Calculated properties

Within MS-PBEl, the (101) surface of Ti6C2N (P42/mnm) (8.7 Å film) (remark: doubtful: it includes the strain energy of another functional's geometry) is found to have a surface energy γ of 2.91 J/m^2.

indium bismuthide(110) surface (I4/m) (8.5-Å-thick slab) was studied in GAM (remark: doubtful: it includes the strain energy of another functional's geometry), where its surface energy γ equals 0.03 J/m^2.

The (11-20) surface of SrAuAg2 (R3m) (9.3 Å film) was studied in LDA (remark: doubtful: it includes the strain energy of another functional's geometry), where its surface energy γ equals 0.94 J/m^2.

ScInS2(11-20) surface (R-3m) (5.5-Å-thick slab) was studied in r²SCAN, where its surface energy γ equals 0.78 J/m^2.

The (110) surface of MgZrRhZn (F-43m) (6.8 Å film) was studied in r²SCAN-L (remark: doubtful: it includes the strain energy of another functional's geometry), where its surface energy γ equals 1.38 J/m^2.

ordered PbSe0.5Te0.5(100) surface (Pmmn) (8.8-Å-thick slab) was studied in HSE12 (remark: doubtful: it includes the strain energy of another functional's geometry), where its surface energy γ equals 0.24 J/m^2.

Within PET-OMat-S (machine-learned potential), Ta2NbW3Mo6(001) surface (Immm) (20.1-Å-thick slab) is found to have a surface energy γ of 2.90 J/m^2.

Within r²SCAN+D3(BJ), Rh5Zn4Si(101) surface (P4/mmm) (8.7-Å-thick slab) is found to have a surface energy γ of 2.67 J/m^2.

Within LDA (VWN), Y3IrAu2In3(10-10) surface (P-62m) (19.8-Å-thick slab) (remark: doubtful: it includes the strain energy of another functional's geometry) is found to have a surface energy γ of 1.46 J/m^2.

Within vdW-DF3-opt1, NiCuZnAl(110) surface (F-43m) (4.1-Å-thick slab) (remark: doubtful: it includes the strain energy of another functional's geometry) is found to have a surface energy γ of 1.56 J/m^2.

Within LDA, Ba2CN2Br2(010) surface (C2/m) (11.5-Å-thick slab) (remark: doubtful: it includes the strain energy of another functional's geometry) is found to have a surface energy γ of 0.41 J/m^2.

Within r²SCAN, the (100) surface of La5GaSe4 (I4/m) (14.4 Å film) is found to have a surface energy γ of 0.89 J/m^2.

Within r²SCAN, the (100) surface of WTiSi2 (Pmn21) (7.9 Å film) is found to have a surface energy γ of 1.98 J/m^2.

Within HSE06, In2BiTe(010) surface (Cmcm) (8.9-Å-thick slab) (remark: doubtful: it includes the strain energy of another functional's geometry) is found to have a surface energy γ of 0.27 J/m^2.

Au5Cu(110) surface (P4/mmm) (6.1-Å-thick slab) was studied in r²SCAN, where its surface energy γ equals 1.16 J/m^2.

MgYPd4Sn2(10-10) surface (R-3m) (6.7-Å-thick slab) was studied in optPBE-vdW (remark: doubtful: it includes the strain energy of another functional's geometry), where its surface energy γ equals 1.21 J/m^2.

Within LDA, the (11-20) surface of Ag6Al (R-3) (3.8 Å film) is found to have a surface energy γ of 1.56 J/m^2.

The (001) surface of B19 MoRh (Pmma) (19.1 Å film) was studied in r²SCAN, where its surface energy γ equals 2.29 J/m^2.

Within HSE06, Ti6In2N(10-10) surface (P-3m1) (5.1-Å-thick slab) (remark: doubtful: it includes the strain energy of another functional's geometry) is found to have a surface energy γ of 1.73 J/m^2.

The (110) surface of Ti2PdCu2 (P4/nmm) (6.7 Å film) was studied in r²SCAN, where its surface energy γ equals 1.84 J/m^2.

The (11-20) surface of CaYPt4Sn2 (P-6m2) (4.5 Å film) was studied in rev-vdW-DF2 (remark: doubtful: it includes the strain energy of another functional's geometry), where its surface energy γ equals 1.19 J/m^2.

MoPt5Cu4(101) surface (P4/mmm) (10.9-Å-thick slab) was studied in HSE06 (remark: doubtful: it includes the strain energy of another functional's geometry), where its surface energy γ equals 2.01 J/m^2.

Within r²SCAN, Rh2NiAl3(110) surface (P4/mmm) (8.4-Å-thick slab) is found to have a surface energy γ of 1.85 J/m^2.

Rb2CdCl2Br2(001) surface (I4/mmm) (8.4-Å-thick slab) was studied in BEEF-vdW (remark: doubtful: it includes the strain energy of another functional's geometry), where its surface energy γ equals 0.13 J/m^2.

Within SevenNet-0 (machine-learned potential), the (001) surface of Na4UO5 (I4/m) (9.2 Å film) is found to have a surface energy γ of 0.40 J/m^2.

Within r²SCAN+D3(BJ)-ATM, the (001) surface of Sc2CuS (Cmcm) (11.2 Å film) is found to have a surface energy γ of 1.56 J/m^2.

Within r²SCAN+SOC, the (100) surface of LaZn3Si (I4mm) (6.2 Å film) (remark: doubtful: it includes the strain energy of another functional's geometry) is found to have a surface energy γ of 1.25 J/m^2.

Within PBEsol, Mn2Fe2Co(11-20) surface (R3m) (7.3-Å-thick slab) (remark: doubtful) is found to have a surface energy γ of 3.15 J/m^2.

CaRuCuSi2(100) surface (I-4m2) (6.0-Å-thick slab) was studied in N12 (remark: doubtful: it includes the strain energy of another functional's geometry), where its surface energy γ equals 1.63 J/m^2.

Within mBEEF, PtPd3(100) surface (I4/mmm) (3.9-Å-thick slab) (remark: doubtful: it includes the strain energy of another functional's geometry) is found to have a surface energy γ of 1.57 J/m^2.

ordered Si1.5Ge0.5C(100) surface (Pmn2_1) (6.2-Å-thick slab) was studied in PBEsol, where its surface energy γ equals 1.78 J/m^2.

Ti3Ni(001) surface (Cmcm) (6.1-Å-thick slab) was studied in SevenNet-l3i5 (machine-learned potential), where its surface energy γ equals 1.28 J/m^2.